Computed values

Na₄SnS₄ (P4̄2₁c, no. 114) by DFT (PBE) → G 11 GPa, E 28 GPa
V₂(BO₃)(CO₃) (P2/c, no. 13) by r2SCAN meta-GGA → largest atomic magnetic moment 2.05 μ_B, net magnetization 0.63 T, abs(P(E_F)) 100 %, E(lowest non-FM order) − E(FM) 2.9 meV per magnetic atom